DFT results

When SrI2-type CaCl2 is calculated with r2SCAN meta-GGA, the EFG Vzz (Ca) is 0.74 ×10²¹ V/m², the EFG asymmetry parameter η at the Ca site is 0.24, the absolute value of the nuclear quadrupole coupling constant of calcium is 0.732 MHz and the highest ν_NQR(Ca) is 0.156 MHz.